DFT results

When initially bare α-Al2O3(0001), after replacing 7.3 O per nm² by S (1.37 nm² cell) is calculated with r2SCAN+rVV10 (remark: a rebuilt layer, which a real surface needn't reach; from a provisional projection), the mean ICOHP in the starting surface of the aluminum–oxygen back bonds that remain intact, surface Al subsequently bonded to 1 added S is -5.02 eV and the ICOHP_avg,after of retained Al–O back bonds for surface Al coordinated by 1 added S is -5.29 eV.
When the initially bare bixbyite Y2O3(111) surface at an adsorbed HBr coverage of 9.3 nm⁻² (1.94 nm² cell) is calculated with r2SCAN+rVV10 (remark: a rebuilt layer, which a real surface needn't reach; from a provisional projection), the mean ICOHP in the starting surface of the yttrium–oxygen back bonds that remain intact, surface Y subsequently bonded to 1 added Br is -3.58 eV and the ICOHP_avg,after of retained Y–O back bonds for surface Y coordinated by 1 added Br is -3.32 eV.
When Cl-substituted SrO-terminated tetragonal SrTiO3(001), initially bare, with 7.4 O per nm² each swapped for 2 Cl (1.21 nm² cell) is calculated with r2SCAN+rVV10 (remark: a rebuilt layer, which a real surface needn't reach; from a provisional projection), the mean ICOHP in the starting surface of the titanium–oxygen back bonds that remain intact, surface Ti subsequently bonded to 1 added Cl is -4.44 eV and the ICOHP_avg,after of retained Ti–O back bonds for surface Ti coordinated by 1 added Cl is -4.75 eV.
When pristine rutile SnO2(110) after adsorption of 4.7 HF/nm² (1.29 nm² cell) is calculated with r2SCAN+rVV10 (remark: from a provisional projection; sensitive to the slab's thickness), the mean ICOHP in the starting surface of the tin–oxygen back bonds that remain intact, surface Sn subsequently bonded to 1 added F is -5.00 eV and the ICOHP_avg,after of retained Sn–O back bonds for surface Sn coordinated by 1 added F is -4.56 eV.
We ran r2SCAN+rVV10 on initially bare amorphous InGaZnO4, after adsorbing 7.7 HCl per nm² (1.16 nm² cell) (remark: a rebuilt layer, which a real surface needn't reach; from a provisional projection; one patch of a glass that a learned potential made) and found that its mean ICOHP in the starting surface of the zinc–oxygen back bonds that remain intact, surface Zn subsequently bonded to 1 added Cl is -2.29 eV and its ICOHP_avg,after of retained Zn–O back bonds for surface Zn coordinated by 1 added Cl is -1.62 eV.